Relaxed structures from a DFT study of these cases:
- tricarbonyl(trimethylenemethane)ruthenium adsorbed on W(110), with half a layer of O in threefold hollows (2×1)
- the reaction Ru(tmm)(CO)3 → Ru(tmm)(CO)2* + CO* (Ru(tmm)(CO)3 = tricarbonyl(trimethylenemethane)ruthenium) on W(110), with half a layer of O in threefold hollows (2×1)
- the reaction Ru(tmm)(CO)3 → C7H5O3Ru* + H* (by C-H scission, on the surface's metal atoms; Ru(tmm)(CO)3 = tricarbonyl(trimethylenemethane)ruthenium) on W(110), with half a layer of O in threefold hollows (2×1)
- the reaction Ru(tmm)(CO)3 → Ru(CO)3* + tmm* (Ru(tmm)(CO)3 = tricarbonyl(trimethylenemethane)ruthenium) on W(110), with half a layer of O in threefold hollows (2×1)

They can include metastable forms and reference structures, such as a clean host or a free molecule. Learned potentials proposed many of the starting structures, and made any amorphous part.

A slab (C7H6O11RuW64), relaxed in r2SCAN+rVV10 with the first 32 atoms held:
89
Lattice="10.9511 0 0 -3.6504 10.3248 0 0 0 27.5" pbc="T T F"
W 0.913 1.291 6
W 3.65 1.291 6
W 6.388 1.291 6
W 9.126 1.291 6
W 0 3.872 6
W 2.738 3.872 6
W 5.476 3.872 6
W 8.213 3.872 6
W -0.913 6.453 6
W 1.825 6.453 6
W 4.563 6.453 6
W 7.301 6.453 6
W -1.825 9.034 6
W 0.913 9.034 6
W 3.65 9.034 6
W 6.388 9.034 6
W 0 0 8.235
W 2.738 0 8.235
W 5.476 0 8.235
W 8.213 0 8.235
W -0.913 2.581 8.235
W 1.825 2.581 8.235
W 4.563 2.581 8.235
W 7.301 2.581 8.235
W -1.825 5.162 8.235
W 0.913 5.162 8.235
W 3.65 5.162 8.235
W 6.388 5.162 8.235
W -2.738 7.744 8.235
W 0 7.744 8.235
W 2.738 7.744 8.235
W 5.476 7.744 8.235
W 0.902 1.298 10.496
W 3.632 1.302 10.464
W 6.379 1.299 10.499
W 9.109 1.308 10.45
W -0.009 3.874 10.491
W 2.726 3.883 10.473
W 5.451 3.888 10.507
W 8.196 3.882 10.452
W -0.917 6.46 10.487
W 1.818 6.461 10.474
W 4.548 6.466 10.524
W 7.28 6.466 10.451
W -1.835 9.045 10.494
W 0.902 9.044 10.465
W 3.644 9.05 10.498
W 6.372 9.053 10.452
W 9.006 5.255 12.648
W 5.373 0.072 12.67
W 10.854 0.094 12.657
W 1.839 2.561 12.72
W 7.306 2.554 12.707
W 4.458 2.673 12.673
W 9.932 2.668 12.655
W 0.896 5.135 12.693
W 6.4 5.142 12.692
W -0.023 7.728 12.695
W 5.483 7.732 12.694
W 2.617 7.806 12.695
W 8.105 7.829 12.653
W -0.896 10.304 12.718
W 4.575 10.299 12.706
W 3.535 5.242 12.779
O 1.327 0.905 13.858
O 6.812 0.905 13.856
O 0.413 3.47 13.866
O 5.91 3.479 13.871
O -0.506 6.069 13.852
O -1.416 8.649 13.86
O 4.139 8.685 13.881
O 5.139 6.085 13.992
C 2.503 6.095 14.647
H 2.114 7.162 14.634
H 1.556 5.573 14.889
H 3.673 3.898 15.75
C 3.234 5.997 15.949
C 6.952 4.839 15.997
C 6.595 7.759 16.039
Ru 5.519 6.139 16.117
O 7.796 4.091 16.161
H 3.317 8.132 16.189
O 7.174 8.725 16.213
C 3.773 4.761 16.402
C 3.562 7.18 16.645
H 3.763 4.54 17.464
H 3.6 7.177 17.728
C 5.773 6.104 17.948
O 5.92 6.067 19.082

A slab (C7H6O11RuW64), relaxed in r2SCAN+rVV10 with the first 32 atoms held:
89
Lattice="10.9511 0 0 -3.6504 10.3248 0 0 0 27.5" pbc="T T F"
W 0.913 1.291 6
W 3.65 1.291 6
W 6.388 1.291 6
W 9.126 1.291 6
W 0 3.872 6
W 2.738 3.872 6
W 5.476 3.872 6
W 8.213 3.872 6
W -0.913 6.453 6
W 1.825 6.453 6
W 4.563 6.453 6
W 7.301 6.453 6
W -1.825 9.034 6
W 0.913 9.034 6
W 3.65 9.034 6
W 6.388 9.034 6
W 0 0 8.235
W 2.738 0 8.235
W 5.476 0 8.235
W 8.213 0 8.235
W -0.913 2.581 8.235
W 1.825 2.581 8.235
W 4.563 2.581 8.235
W 7.301 2.581 8.235
W -1.825 5.162 8.235
W 0.913 5.162 8.235
W 3.65 5.162 8.235
W 6.388 5.162 8.235
W -2.738 7.744 8.235
W 0 7.744 8.235
W 2.738 7.744 8.235
W 5.476 7.744 8.235
W 9.109 1.291 10.433
W 8.205 3.883 10.437
W 7.287 6.474 10.434
W 6.366 9.049 10.437
W 0.909 1.293 10.495
W 3.631 1.301 10.497
W 6.368 1.31 10.515
W 0.002 3.868 10.486
W 2.74 3.869 10.505
W 5.471 3.917 10.478
W -0.92 6.459 10.48
W 1.833 6.454 10.479
W 4.56 6.473 10.499
W -1.835 9.039 10.482
W 0.893 9.051 10.473
W 3.62 9.056 10.516
W 10.849 0.078 12.627
W 9.944 2.643 12.622
W 9.019 5.246 12.63
W 8.118 7.826 12.627
W 7.338 2.533 12.671
W 4.479 2.691 12.731
W 0.863 5.114 12.671
W 6.413 5.143 12.665
W -0.003 7.7 12.69
W 5.49 7.708 12.685
W 2.64 7.839 12.679
W -0.914 10.286 12.746
W 4.571 10.288 12.706
W 5.38 0.039 12.762
W 1.846 2.562 12.836
W 3.526 5.234 12.896
O 0.322 3.502 13.843
O 6.101 3.536 13.835
O -0.502 6.068 13.834
O -1.419 8.584 13.842
O 1.261 0.806 13.878
O 6.886 0.901 13.896
O 5.181 6.116 13.912
O 4.112 8.64 13.866
C 4.073 1.476 14.384
C 2.551 5.913 14.51
O 4.101 0.222 14.622
Ru 3.43 3.097 15.325
O 2.078 6.471 15.43
C 1.679 2.562 15.753
H 5.503 4.944 16.134
H 6.206 3.234 16.187
O 0.73 2.236 16.311
C 5.366 3.893 16.355
H 4.853 1.371 16.994
H 3.244 5.348 17.054
C 4.041 2.065 17.17
C 4.321 3.47 17.201
C 3.156 4.286 17.238
H 3.205 1.68 17.74
H 2.299 3.965 17.814

A slab (C7H6O11RuW64), relaxed in r2SCAN+rVV10 with the first 32 atoms held:
89
Lattice="10.9511 0 0 -3.6504 10.3248 0 0 0 27.5" pbc="T T F"
W 0.913 1.291 6
W 3.65 1.291 6
W 6.388 1.291 6
W 9.126 1.291 6
W 0 3.872 6
W 2.738 3.872 6
W 5.476 3.872 6
W 8.213 3.872 6
W -0.913 6.453 6
W 1.825 6.453 6
W 4.563 6.453 6
W 7.301 6.453 6
W -1.825 9.034 6
W 0.913 9.034 6
W 3.65 9.034 6
W 6.388 9.034 6
W 0 0 8.235
W 2.738 0 8.235
W 5.476 0 8.235
W 8.213 0 8.235
W -0.913 2.581 8.235
W 1.825 2.581 8.235
W 4.563 2.581 8.235
W 7.301 2.581 8.235
W -1.825 5.162 8.235
W 0.913 5.162 8.235
W 3.65 5.162 8.235
W 6.388 5.162 8.235
W -2.738 7.744 8.235
W 0 7.744 8.235
W 2.738 7.744 8.235
W 5.476 7.744 8.235
W 9.106 1.3 10.442
W 8.196 3.874 10.443
W 7.29 6.467 10.446
W 6.373 9.054 10.44
W 0.902 1.293 10.481
W 3.631 1.303 10.479
W 6.365 1.308 10.511
W 0.002 3.877 10.498
W 2.726 3.884 10.497
W 5.453 3.895 10.525
W -0.916 6.457 10.491
W 1.821 6.456 10.483
W 4.572 6.483 10.472
W -1.831 9.039 10.492
W 0.901 9.042 10.462
W 3.639 9.046 10.5
W 10.858 0.09 12.632
W 9.943 2.663 12.636
W 9.022 5.234 12.642
W 8.118 7.827 12.643
W 5.38 0.084 12.684
W 7.314 2.549 12.71
W 6.414 5.116 12.687
W 0.008 7.708 12.71
W 5.493 7.715 12.668
W 2.637 7.825 12.695
W -0.907 10.279 12.705
W 4.58 10.299 12.701
W 1.834 2.556 12.753
W 4.479 2.596 12.755
W 0.898 5.147 12.76
W 3.533 5.264 12.77
O -1.41 8.637 13.842
O 4.106 8.668 13.845
O 1.319 0.838 13.853
O 6.822 0.886 13.87
O 0.357 3.444 13.87
O 5.983 3.479 13.905
O -0.551 6.067 13.86
O 5.163 6.123 13.862
C 3.169 4.056 14.359
O 3.162 2.77 14.545
H 4.933 7.081 15.723
Ru 2.528 5.44 15.835
C 1.224 6.85 15.826
H 5.257 4.591 15.988
O 0.516 7.723 16.046
C 1.267 4.095 16.305
C 4.123 7.006 16.428
C 4.438 4.608 16.696
O 0.53 3.371 16.793
H 3.676 7.934 16.764
C 4.01 5.855 17.248
H 4.267 3.698 17.259
C 2.797 5.769 18.002
H 2.338 6.681 18.364
H 2.595 4.875 18.578

A slab (C7H6O11RuW64), relaxed in r2SCAN+rVV10 with the first 32 atoms held:
89
Lattice="10.9511 0 0 -3.6504 10.3248 0 0 0 27.5" pbc="T T F"
W 0.913 1.291 6
W 3.65 1.291 6
W 6.388 1.291 6
W 9.126 1.291 6
W 0 3.872 6
W 2.738 3.872 6
W 5.476 3.872 6
W 8.213 3.872 6
W -0.913 6.453 6
W 1.825 6.453 6
W 4.563 6.453 6
W 7.301 6.453 6
W -1.825 9.034 6
W 0.913 9.034 6
W 3.65 9.034 6
W 6.388 9.034 6
W 0 0 8.235
W 2.738 0 8.235
W 5.476 0 8.235
W 8.213 0 8.235
W -0.913 2.581 8.235
W 1.825 2.581 8.235
W 4.563 2.581 8.235
W 7.301 2.581 8.235
W -1.825 5.162 8.235
W 0.913 5.162 8.235
W 3.65 5.162 8.235
W 6.388 5.162 8.235
W -2.738 7.744 8.235
W 0 7.744 8.235
W 2.738 7.744 8.235
W 5.476 7.744 8.235
W 9.108 1.298 10.44
W 8.184 3.871 10.433
W 7.289 6.471 10.446
W 6.377 9.054 10.448
W 0.908 1.292 10.491
W 3.639 1.304 10.474
W 6.362 1.308 10.505
W -0.018 3.868 10.467
W 2.729 3.876 10.495
W 5.449 3.895 10.516
W -0.918 6.451 10.497
W 1.823 6.453 10.489
W 4.55 6.475 10.517
W -1.824 9.036 10.496
W 0.9 9.032 10.469
W 3.658 9.061 10.477
W 9.912 2.648 12.61
W 9.022 5.233 12.634
W 8.148 7.833 12.646
W 5.401 0.088 12.651
W 10.858 0.062 12.654
W 1.811 2.526 12.694
W 7.321 2.554 12.695
W 0.861 5.082 12.717
W 6.401 5.133 12.678
W 5.5 7.733 12.685
W 2.676 7.826 12.672
W -0.882 10.273 12.717
W 4.576 10.291 12.702
W 4.451 2.645 12.781
W 0.045 7.725 12.764
W 3.501 5.227 12.862
O 1.343 0.874 13.844
O 0.387 3.398 13.83
O 6.802 0.896 13.853
O 6.043 3.534 13.875
O -0.602 6.007 13.862
O 5.145 6.137 13.863
O -1.401 8.645 13.88
O 4.154 8.677 13.883
C 2.108 6.187 14.237
O 1.516 7.428 14.376
O 4.009 2.445 15.042
C 3.606 3.563 15.172
H 0.024 4.784 15.937
Ru 2.87 5.132 15.86
C 4.431 6.157 16.306
H 0.813 3.199 16.448
C 0.837 4.282 16.443
O 5.314 6.733 16.749
H 0.873 6.918 16.784
C 1.664 6.38 17.291
C 1.542 4.97 17.469
C 2.727 4.323 17.939
H 2.754 3.24 17.971
H 2.272 6.946 17.985
H 3.365 4.839 18.645

A slab (C7H6O11RuW64), relaxed in r2SCAN+rVV10 with the first 32 atoms held:
89
Lattice="10.9511 0 0 -3.6504 10.3248 0 0 0 27.5" pbc="T T F"
W 0.913 1.291 6
W 3.65 1.291 6
W 6.388 1.291 6
W 9.126 1.291 6
W 0 3.872 6
W 2.738 3.872 6
W 5.476 3.872 6
W 8.213 3.872 6
W -0.913 6.453 6
W 1.825 6.453 6
W 4.563 6.453 6
W 7.301 6.453 6
W -1.825 9.034 6
W 0.913 9.034 6
W 3.65 9.034 6
W 6.388 9.034 6
W 0 0 8.235
W 2.738 0 8.235
W 5.476 0 8.235
W 8.213 0 8.235
W -0.913 2.581 8.235
W 1.825 2.581 8.235
W 4.563 2.581 8.235
W 7.301 2.581 8.235
W -1.825 5.162 8.235
W 0.913 5.162 8.235
W 3.65 5.162 8.235
W 6.388 5.162 8.235
W -2.738 7.744 8.235
W 0 7.744 8.235
W 2.738 7.744 8.235
W 5.476 7.744 8.235
W 0.904 1.301 10.499
W 3.633 1.301 10.46
W 6.378 1.301 10.5
W 9.107 1.303 10.46
W -0.009 3.882 10.499
W 2.72 3.884 10.462
W 5.465 3.882 10.5
W 8.194 3.882 10.46
W -0.921 6.462 10.498
W 1.808 6.464 10.463
W 4.552 6.462 10.502
W 7.283 6.464 10.459
W -1.835 9.044 10.499
W 0.896 9.045 10.461
W 3.64 9.044 10.501
W 6.371 9.048 10.459
W 5.378 0.083 12.665
W 10.854 0.085 12.663
W 1.839 2.555 12.711
W 7.314 2.558 12.718
W 4.465 2.661 12.66
W 9.935 2.663 12.662
W 0.922 5.137 12.715
W 6.404 5.138 12.713
W 3.545 5.239 12.675
W 9.022 5.245 12.661
W 0.015 7.719 12.715
W 5.494 7.723 12.711
W 2.638 7.827 12.668
W 8.115 7.829 12.66
W -0.896 10.3 12.716
W 4.579 10.305 12.715
O 1.337 0.909 13.857
O 6.809 0.907 13.859
O 0.422 3.483 13.854
O 5.893 3.489 13.861
O -0.498 6.072 13.852
O 5.004 6.082 13.855
O -1.402 8.65 13.857
O 4.082 8.659 13.854
H 4.102 4.534 15.692
H 2.619 3.449 15.872
C 2.201 5.584 15.946
C 3.061 4.434 15.973
H 3.853 6.997 15.957
C 2.83 6.829 16.267
H 0.423 4.427 16.403
H 2.21 7.712 16.375
C 0.908 5.387 16.528
H 0.251 6.242 16.628
Ru 2.622 5.381 17.971
C 4.428 5.488 18.602
C 2.138 3.784 18.908
O 5.52 5.562 18.932
C 1.873 6.6 19.235
O 1.83 2.814 19.427
O 1.404 7.354 19.954

A slab (C7H6O11RuW64), relaxed in r2SCAN+rVV10 with the first 32 atoms held:
89
Lattice="10.9511 0 0 -3.6504 10.3248 0 0 0 27.5" pbc="T T F"
W 0.913 1.291 6
W 3.65 1.291 6
W 6.388 1.291 6
W 9.126 1.291 6
W 0 3.872 6
W 2.738 3.872 6
W 5.476 3.872 6
W 8.213 3.872 6
W -0.913 6.453 6
W 1.825 6.453 6
W 4.563 6.453 6
W 7.301 6.453 6
W -1.825 9.034 6
W 0.913 9.034 6
W 3.65 9.034 6
W 6.388 9.034 6
W 0 0 8.235
W 2.738 0 8.235
W 5.476 0 8.235
W 8.213 0 8.235
W -0.913 2.581 8.235
W 1.825 2.581 8.235
W 4.563 2.581 8.235
W 7.301 2.581 8.235
W -1.825 5.162 8.235
W 0.913 5.162 8.235
W 3.65 5.162 8.235
W 6.388 5.162 8.235
W -2.738 7.744 8.235
W 0 7.744 8.235
W 2.738 7.744 8.235
W 5.476 7.744 8.235
W 0.905 1.3 10.493
W 3.636 1.308 10.456
W 6.38 1.3 10.494
W 9.108 1.301 10.45
W -0.01 3.88 10.497
W 2.716 3.88 10.457
W 5.467 3.883 10.497
W 8.197 3.887 10.459
W -0.93 6.473 10.505
W 1.808 6.464 10.452
W 4.547 6.454 10.497
W 7.275 6.472 10.48
W -1.828 9.044 10.503
W 0.898 9.046 10.457
W 3.65 9.035 10.499
W 6.373 9.037 10.478
W 10.856 0.117 12.632
W 3.534 5.262 12.647
W 5.382 0.088 12.653
W 1.839 2.554 12.711
W 7.321 2.557 12.707
W 4.46 2.666 12.652
W 9.941 2.661 12.665
W 0.923 5.131 12.702
W 6.388 5.129 12.717
W 9.021 5.247 12.668
W 0.024 7.721 12.706
W 2.659 7.84 12.657
W 8.115 7.772 12.729
W -0.893 10.291 12.706
W 4.572 10.306 12.707
W 5.528 7.739 12.819
O 1.351 0.899 13.854
O 6.818 0.914 13.854
O 0.426 3.485 13.863
O 5.92 3.478 13.856
O -0.473 6.064 13.858
O -1.328 8.666 13.881
O 4.057 8.683 13.893
O 4.975 5.988 13.967
C 6.743 8.042 14.808
H 7.844 7.91 14.882
H 6.566 9.106 14.991
H 7.382 5.518 15.753
C 4.31 3.855 15.933
C 2.591 6.252 15.916
C 6.232 7.326 16.003
O 4.162 2.74 16.126
Ru 4.473 5.782 16.061
O 1.517 6.587 16.107
H 4.647 8.751 16.258
C 6.672 6.029 16.4
C 5.118 7.873 16.682
H 6.802 5.823 17.457
H 5.064 7.796 17.762
C 4.218 5.556 17.875
O 4.077 5.413 19.002

A slab (C7H6O11RuW64), relaxed in r2SCAN+rVV10 with the first 32 atoms held:
89
Lattice="10.9511 0 0 -3.6504 10.3248 0 0 0 27.5" pbc="T T F"
W 0.913 1.291 6
W 3.65 1.291 6
W 6.388 1.291 6
W 9.126 1.291 6
W 0 3.872 6
W 2.738 3.872 6
W 5.476 3.872 6
W 8.213 3.872 6
W -0.913 6.453 6
W 1.825 6.453 6
W 4.563 6.453 6
W 7.301 6.453 6
W -1.825 9.034 6
W 0.913 9.034 6
W 3.65 9.034 6
W 6.388 9.034 6
W 0 0 8.235
W 2.738 0 8.235
W 5.476 0 8.235
W 8.213 0 8.235
W -0.913 2.581 8.235
W 1.825 2.581 8.235
W 4.563 2.581 8.235
W 7.301 2.581 8.235
W -1.825 5.162 8.235
W 0.913 5.162 8.235
W 3.65 5.162 8.235
W 6.388 5.162 8.235
W -2.738 7.744 8.235
W 0 7.744 8.235
W 2.738 7.744 8.235
W 5.476 7.744 8.235
W 9.104 1.305 10.438
W 8.197 3.873 10.433
W 7.292 6.465 10.437
W 6.375 9.055 10.434
W 0.903 1.295 10.482
W 3.63 1.307 10.473
W 6.358 1.312 10.516
W -0.004 3.874 10.495
W 2.719 3.882 10.497
W 5.455 3.891 10.516
W -0.911 6.45 10.486
W 1.827 6.45 10.505
W 4.559 6.498 10.479
W -1.833 9.04 10.48
W 0.921 9.035 10.479
W 3.647 9.054 10.499
W 10.857 0.082 12.628
W 9.937 2.659 12.627
W 9.032 5.224 12.622
W 8.107 7.829 12.63
W 5.378 0.096 12.679
W 1.825 2.543 12.745
W 7.309 2.545 12.705
W 6.426 5.114 12.671
W 3.566 5.274 12.734
W -0.05 7.695 12.67
W 5.499 7.724 12.665
W -0.916 10.282 12.69
W 4.578 10.29 12.685
W 4.468 2.619 12.763
W 0.933 5.144 12.834
W 2.613 7.814 12.899
O 1.319 0.841 13.843
O -0.59 6.083 13.843
O 5.19 6.118 13.835
O -1.413 8.649 13.834
O 6.849 0.897 13.865
O 0.349 3.387 13.876
O 5.973 3.482 13.896
O 4.268 8.698 13.912
C 3.158 4.063 14.39
C 1.639 8.498 14.512
O 3.188 2.809 14.623
Ru 2.512 5.682 15.327
O 1.169 9.065 15.428
C 0.765 5.133 15.756
H 4.566 7.557 16.134
H 5.287 5.855 16.187
O -0.184 4.801 16.31
C 4.439 6.504 16.351
H 3.954 3.977 17.001
H 2.3 7.936 17.053
C 3.136 4.663 17.177
C 3.4 6.071 17.202
C 2.225 6.873 17.237
H 2.304 4.271 17.75
H 1.373 6.542 17.816

A slab (C7H6O11RuW64), relaxed in r2SCAN+rVV10 with the first 32 atoms held:
89
Lattice="10.9511 0 0 -3.6504 10.3248 0 0 0 27.5" pbc="T T F"
W 0.913 1.291 6
W 3.65 1.291 6
W 6.388 1.291 6
W 9.126 1.291 6
W 0 3.872 6
W 2.738 3.872 6
W 5.476 3.872 6
W 8.213 3.872 6
W -0.913 6.453 6
W 1.825 6.453 6
W 4.563 6.453 6
W 7.301 6.453 6
W -1.825 9.034 6
W 0.913 9.034 6
W 3.65 9.034 6
W 6.388 9.034 6
W 0 0 8.235
W 2.738 0 8.235
W 5.476 0 8.235
W 8.213 0 8.235
W -0.913 2.581 8.235
W 1.825 2.581 8.235
W 4.563 2.581 8.235
W 7.301 2.581 8.235
W -1.825 5.162 8.235
W 0.913 5.162 8.235
W 3.65 5.162 8.235
W 6.388 5.162 8.235
W -2.738 7.744 8.235
W 0 7.744 8.235
W 2.738 7.744 8.235
W 5.476 7.744 8.235
W 9.104 1.298 10.445
W 0.899 1.295 10.479
W 3.633 1.31 10.464
W 6.37 1.304 10.498
W -0.014 3.878 10.498
W 2.726 3.878 10.495
W 5.456 3.875 10.484
W 8.201 3.887 10.46
W -0.921 6.461 10.519
W 1.819 6.452 10.469
W 4.566 6.455 10.489
W 7.292 6.471 10.472
W -1.82 9.049 10.48
W 0.902 9.044 10.451
W 3.645 9.039 10.492
W 6.377 9.045 10.45
W 10.86 0.096 12.63
W 9.937 2.687 12.643
W 2.669 7.839 12.647
W 5.381 0.08 12.66
W 1.824 2.552 12.743
W 7.3 2.554 12.699
W 6.38 5.104 12.668
W 0.945 5.163 12.748
W 9.022 5.25 12.73
W 3.551 5.257 12.729
W 0.022 7.732 12.703
W 5.518 7.751 12.709
W 8.125 7.845 12.695
W -0.904 10.296 12.686
W 4.582 10.304 12.706
W 4.428 2.621 12.755
O 1.313 0.831 13.861
O 6.808 0.9 13.851
O 0.363 3.45 13.878
O 5.934 3.459 13.879
O -0.461 6.09 13.879
O 5.143 6.104 13.923
O -1.325 8.696 13.86
O 4.094 8.661 13.865
C 3.229 2.922 14.715
C 2.468 5.366 14.737
H 2.241 2.501 14.963
H 1.412 5.147 14.964
Ru 7.01 6.55 14.951
H 3.917 2.214 15.197
H 2.665 6.331 15.215
C 3.328 4.287 15.315
C -2.333 7.099 15.714
C 7.201 4.911 15.966
C 6.069 7.741 16.126
C 4.17 4.539 16.331
O -1.408 7.378 16.327
O 7.462 3.997 16.598
H 4.772 3.749 16.761
H 4.238 5.524 16.775
O 5.515 8.438 16.84

A slab (C7H6O11RuW64), relaxed in r2SCAN+rVV10 with the first 32 atoms held:
89
Lattice="10.9511 0 0 -3.6504 10.3248 0 0 0 27.5" pbc="T T F"
W 0.913 1.291 6
W 3.65 1.291 6
W 6.388 1.291 6
W 9.126 1.291 6
W 0 3.872 6
W 2.738 3.872 6
W 5.476 3.872 6
W 8.213 3.872 6
W -0.913 6.453 6
W 1.825 6.453 6
W 4.563 6.453 6
W 7.301 6.453 6
W -1.825 9.034 6
W 0.913 9.034 6
W 3.65 9.034 6
W 6.388 9.034 6
W 0 0 8.235
W 2.738 0 8.235
W 5.476 0 8.235
W 8.213 0 8.235
W -0.913 2.581 8.235
W 1.825 2.581 8.235
W 4.563 2.581 8.235
W 7.301 2.581 8.235
W -1.825 5.162 8.235
W 0.913 5.162 8.235
W 3.65 5.162 8.235
W 6.388 5.162 8.235
W -2.738 7.744 8.235
W 0 7.744 8.235
W 2.738 7.744 8.235
W 5.476 7.744 8.235
W 9.103 1.304 10.439
W 8.193 3.878 10.439
W 7.293 6.464 10.443
W 6.373 9.056 10.432
W 0.899 1.294 10.476
W 3.632 1.302 10.468
W 6.365 1.307 10.507
W -0.006 3.878 10.495
W 2.723 3.887 10.495
W 5.457 3.893 10.523
W -0.915 6.446 10.494
W 1.817 6.458 10.504
W 4.569 6.492 10.468
W -1.825 9.032 10.485
W 0.91 9.032 10.481
W 3.639 9.044 10.509
W 10.849 0.087 12.623
W 9.934 2.671 12.626
W 9.036 5.251 12.643
W 8.117 7.838 12.63
W 5.358 0.104 12.681
W 1.81 2.538 12.73
W 7.306 2.563 12.703
W 6.409 5.13 12.697
W 3.552 5.309 12.718
W 0.006 7.723 12.749
W 5.495 7.729 12.662
W -0.936 10.286 12.68
W 4.574 10.307 12.682
W 4.476 2.58 12.75
W 0.923 5.135 12.818
W 2.627 7.783 12.818
O 1.314 0.846 13.847
O 6.846 0.918 13.86
O 0.343 3.401 13.873
O 5.952 3.485 13.891
O -0.555 6.05 13.902
O 5.153 6.14 13.876
O -1.447 8.655 13.85
O 4.174 8.701 13.863
C 3.103 4.11 14.361
O 3.181 2.808 14.484
C 1.53 8.471 14.694
H 0.436 8.518 14.803
H 1.839 9.513 14.904
Ru 2.436 5.47 15.576
H 4.113 7.935 15.761
C 1.961 7.657 15.887
C 1.088 4.311 16.211
H -0.042 6.934 16.26
C 3.302 7.489 16.314
C 0.986 6.926 16.599
O 0.314 3.67 16.753
C 3.626 4.91 16.906
H 3.47 7.337 17.373
H 1.148 6.704 17.647
O 4.359 4.497 17.684
